SCAN run on TiHf2Te3H6 (Cm) (remark: doubtful: it includes the strain energy of another functional's geometry) finished: enthalpy of mixing ΔH_mix from the R3m end members HfTeH2 and TiTeH2 = 8.332 meV atom⁻¹